Simulation summary

We ran GFN1-xTB (tight binding) on TaWMo2Se8 (space group Pmm2) and found that its volume is 19.1 A^3/atom.